r2SCAN meta-GGA gives the (201) surface of Nb6SnSb (space group Pm-3) a surface energy per unit area of 2.08 J m⁻².
r2SCAN meta-GGA predicts that the (100) surface plane of BeH2 (space group I-42d) has a surface energy per unit area of 0.40 J m⁻².
r2SCAN meta-GGA predicts that the (001) surface plane of α-PbO2-type MgH2 has a surface energy per unit area of 0.69 J m⁻².
r2SCAN meta-GGA predicts that the (115) surface plane of PrPd2Ag7 (space group P4/mmm) has a surface energy per unit area of 0.98 J m⁻².
DFT (PBEsol) gives the (111) surface plane of TiAu2Cd (space group Fm-3m) a surface energy per unit area of 1.28 J m⁻².
DFT (PBEsol) predicts that the (0001) surface plane of CdSn3P8 (space group R-3) has a surface energy per unit area of 0.45 J m⁻².
r2SCAN meta-GGA predicts that the (105) surface of PrNi2Si2 (space group I4/mmm) (no spin) has a surface energy per unit area of 1.53 J m⁻².
r2SCAN meta-GGA predicts that the (210) surface of ZrCuGe (space group Pnma) has a surface energy per unit area of 1.59 J m⁻².
r2SCAN meta-GGA gives the (110) surface plane of URe3C (space group Pm-3m) a surface energy per unit area of 2.81 J m⁻².
r2SCAN meta-GGA predicts that the (102) surface plane of MoNiB2 (space group Pnma) (non-spin-polarized) has a surface energy per unit area of 2.95 J m⁻².
r2SCAN meta-GGA predicts that the (112) surface of Ac3Cu2Ge4 (space group C2/m) has a surface energy per unit area of 0.94 J m⁻².
r2SCAN meta-GGA gives the (110) surface plane of cubic BAs a surface energy per unit area of 1.60 J m⁻².
r2SCAN meta-GGA predicts that the (111) surface plane of ZrCu2Cd (space group Fm-3m) has a surface energy per unit area of 1.73 J m⁻².
DFT (PBEsol) predicts that the (111) surface plane of Nb6SnBi (space group Pm-3) has a surface energy per unit area of 2.09 J m⁻².
DFT (PBEsol) gives the (312) surface plane of Nb12AlSiSb2 (space group Fm-3) a surface energy per unit area of 2.25 J m⁻².
r2SCAN meta-GGA gives the (310) surface plane of HoTiTaO6 (space group Pna21) a surface energy per unit area of 1.19 J m⁻².
r2SCAN meta-GGA gives the (001) surface plane of PrPd5Al2 (space group I4/mmm) a surface energy per unit area of 1.41 J m⁻².
r2SCAN meta-GGA gives the (0001) surface plane of SrLa4Ti4O15 (space group P-3c1) a surface energy per unit area of 0.91 J m⁻².
r2SCAN meta-GGA gives the (20-21) surface plane of LaAuCd (space group P-62m) a surface energy per unit area of 0.95 J m⁻².
r2SCAN meta-GGA predicts that the (010) surface plane of V3CAs (space group Cmcm) has a surface energy per unit area of 1.67 J m⁻².
r2SCAN meta-GGA predicts that the (131) surface plane of ScNiSi2 (space group Cmcm) (non-spin-polarized) has a surface energy per unit area of 1.45 J m⁻².
r2SCAN meta-GGA predicts that the (100) surface plane of Nb6GeSb (space group Pm-3) has a surface energy per unit area of 2.09 J m⁻².
DFT (PBEsol) gives the (310) surface plane of UTc3C (space group Pm-3m) a surface energy per unit area of 2.80 J m⁻².
DFT (PBEsol) predicts that the (11-20) surface plane of LaCuCd (space group P-62m) has a surface energy per unit area of 1.10 J m⁻².